First-principles data

Task: estimate the r2SCAN result for a Ga atom (bonded to 4 O; 3.87 Å from the defect) at an O vacancy holding two H (charge +2; as one H on metal and a hydroxyl; the missing O was bonded to 2 In, 1 Ga and 1 Zn; nearest metals Ga at 1.9 Å, Zn at 2.1 Å, In at 2.3 Å, In at 2.5 Å and Zn at 3.3 Å) in amorphous InGaZnO₄ cooled from the melt at 3 K/ps (remark: not checked against measurements; a learned potential made the glass; without the cell's charged background, about 0.2 eV higher per unit of positive charge; with the core hole its sign may differ).
Answer: initial-state Ga 1s binding-energy shift (relative to its element's mean in the defect-free film) 0.17 eV and initial-state Ga 1s binding-energy shift (relative to the same atom without the defect) 0.17 eV